DFT results

Formula	Space group	System	Functional	Remark	Result
H-covered GaP(001)-2×2	-	reaction Al(CH3)3(g) + H* → Al(CH3)2* + CH4(g) (exchange with a surface group; the molecule's C atom bonds to the surface group's H atom, and the rest of the molecule stays on the surface) at a surface P atom, one H on each dimer, 1.18 nm² cell	transition-state theory on RPBE//r2SCAN+rVV10	not checked against measurements	log10 of the rate in s⁻¹ per unoccupied site for gas-phase reactant at 1 Torr crossing the barrier at 400 °C -4.5; log10 of the rate in s⁻¹ per unoccupied site for gas-phase reactant at 1 Torr crossing the barrier at 550 °C -3.6; log10 of the rate in s⁻¹ per unoccupied site for gas-phase reactant at 1 Torr crossing the barrier at 700 °C -3.0
bare, unpassivated (001) surface of the C54 polymorph of TiSi2	-	surface Ti atom (bonded to 7 Si, and to O of the adsorbate; level with the adsorbate-free surface's top heavy atom) beside reacted O3 (split into 3 × O (on Si and Ti)), coverage 0.64 per nm²	RPBE ΔSCF on r2SCAN+rVV10 geometries	its lab check passed, but had no case like this; the thin slab distorts; the surface is metastable, as it has a lower form; other products may be lower	EB(Ti 2p3/2) − EB(substrate Ti 2p3/2) 0.84 eV
one F atom in Mo(110) (substitutional site, top surface layer)	-	F relaxes off the site	BEEF-vdW on rescaled rev-vdW-DF2 geometries	the same calculation in rev-vdW-DF2 missed its lab check on pure metals; metastable, as the impurity lies lower away from the site	incorporation energy of F in place of Mo (F supplied by gaseous HF minus ½ H2, displaced atom going to crystalline Mo) -0.20 eV; ΔE_seg (this site minus the equivalent site at 4.4 Å depth) -4.03 eV
ruthenium (Ru)	P63/mmc, No. 194	under a constant hydrostatic pressure of 4 GPa, in tension along [2-1-10], other stresses relaxed, stress and strain counted from the hydrostatic state	r²SCAN	-	ε_trans along [0001] at ε_axial = +1% -0.2 %; ε_trans along [0001] at ε_axial = +2.5% -0.5 %; ε_trans along [0001] at ε_axial = +5% -1.0 %; ε_trans along [0001] at ε_axial = +7.5% -1.6 %; ε_trans along [0001] at ε_axial = +10% -2.2 %; ε_trans along [0001] at ε_axial = +12.5% -2.9 %